1. (010) SnSi6C surface in Cm, slab thickness = 3.6 Å: HSEsol computed band gap 0.93 eV
2. (11-20) Ta4SnC2As surface in P-6m2, slab thickness = 4.9 Å: DFT-r2SCAN surface energy 2.18 J/m²
3. Mg2Cd2Se3Te in R3m, As-for-Te substitution, 1-in-4 replacement: DFT-HSE06 (remark: doubtful: a missing or small moment may come from starting with too little spin, or none) computed widest gap near the Fermi level 1.157 eV, net spin moment of the cell 0.000 μB, largest spin moment on one atom 0.000 μB
4. KNaCu2Te2 in P-3m1, (11-20) surface, 4.4 Å film: SCAN+rVV10 (remark: doubtful: it includes the strain energy of another functional's geometry) surface energy 0.48 J/m²
5. (11-20) Sc4Au2CuGa surface in R-3m, slab thickness = 4.7 Å: DFT-HSE06 computed band gap 0.00 eV
6. Ti3Ir4In in P4/mmm, Cd-for-In substitution, 1-in-4 replacement: DFT-HSE06 density of states within about 0.4 eV of the Fermi level 0.374 states/eV per atom
7. V2Pt3Se5Te5 in Cm, nanosheet, number of layers: 1: rVV10 net magnetic moment 0.13 μB per atom
8. HfGa2-type TiAl2, neutral Al vacancy (next to 6 Al and 6 Ti), supercell of 24 atoms: DFT-PBEsol density of states within about 0.4 eV of the Fermi level 0.528 states/eV per atom